Computed values

[MS0] tetragonal Ca2La4Sn2ON (space group #139): volume = 25.1 Å³/atom
[DFT (r2SCAN)] orthorhombic K2PtS2 (space group #71), (010) biaxial strain, ε = +3% (remark: without LO-TO splitting): highest zone-center phonon = 344 cm-1